{"compound": "SrPdBi2O6", "space_group": "R3", "method": "DD-PBE0", "theoretical lowest direct bandgap [eV]": 1.985}
{"compound": "La2Au2CuPt3", "space_group": "Cm", "system": "+2.4% equibiaxial strain in (001)", "method": "vdW-DF3-opt2", "theoretical bandgap energy [eV]": 0.00}